Computed values

| Compound | Method | Result |
|---|---|---|
| Ca3WO6(010) [P2_1/c]/Si(100) [Fd-3m] interface, coincidence cell 4 | r2SCAN+rVV10 | separation work 1.60 J m⁻²; minimum interfacial distance 1.65 Å; interfacial dipole -1.97 eV |
| Ca(111)–anti-CdI2-type Nb2C(01−12) interface | r2SCAN+rVV10 | ideal work of separation (W_sep) 2.01 J m⁻²; W_adh (upper limit 2 × metal surface energy) 1.12 J m⁻²; θc 0 deg; equilibrium interfacial distance d0 2.12 Å |
| Cu3VSe4(110) [P-43m]/GaP(110) [F-43m] interface | r2SCAN+rVV10 | separation work 0.939 J m⁻²; minimum interfacial distance 2.19 Å; interfacial dipole -0.370 eV |
| Ga7Te10(01-12) [R32]/CdSe(110) [F-43m] interface | r2SCAN+rVV10 | separation work 0.417 J m⁻²; minimum interfacial distance 2.44 Å; interfacial dipole 0.243 eV |